Within DFT (PBEsol), a sheet of BiSbSeTe2 (+1.5% biaxial strain in its plane) (remark: doubtful) is found to have an electron affinity of 4.5 eV. Within DFT (PBEsol), a 2D sheet of InSbTe2Se (remark: doubtful) is found to have an electron affinity of 5.1 eV. A sheet of BiSbSe3 was studied in WC, where its electron affinity equals 5.2 eV. A 2D sheet of PtSnTe4 (+2.4% biaxial strain in its plane) was studied in HSE03, where its electron affinity equals 4.9 eV. Within PBE0, a sheet of SiF4 is found to have an electron affinity of 3.1 eV. Within DFT (PBE), a 2D sheet of InSe is found to have an electron affinity of 4.7 eV. Within DFT (r2SCAN), a 2D sheet of ordered Sn0.5Si0.5SSe (+3% biaxial strain in its plane) (remark: doubtful) is found to have an electron affinity of 6.0 eV. A 2D sheet of TiS2 was studied in DFT (PBE), where its electron affinity equals 5.7 eV. Within PBE+SOC, a sheet of GeTe (+0.5% biaxial strain in its plane) is found to have an electron affinity of 3.4 eV. A 2D sheet of Sb2Se2Te was studied in DFT-LDA (remark: doubtful), where its electron affinity equals 4.5 eV. A 2D sheet of ordered Ge0.5Sn0.5Se2 was studied in hybrid DFT (HSE06) (remark: doubtful: the step to a band edge, which was taken from another method's bands, may not hold here), where its electron affinity equals 5.3 eV. A 2D sheet of ordered Ge0.5Sn0.5S0.5Se1.5 (on the lattice of TiSnSSe3) was studied in DFT (PBE) (remark: doubtful), where its electron affinity equals 5.7 eV. A 2D sheet of V2O5 (-1.5% uniaxial strain along a shortest lattice vector) was studied in hybrid DFT (HSE06), where its electron affinity equals 6.2 eV. A 2D sheet of PbSn3S2Se2 (-1.5% biaxial strain in its plane) was studied in DFT (PBE) (remark: doubtful), where its electron affinity equals 3.2 eV. Within LAK, a 2D sheet of Ga5SbSe9 (remark: doubtful) is found to have an electron affinity of 4.4 eV. A 2D sheet of GeAsSe was studied in DFT (PBE), where its electron affinity equals 3.9 eV.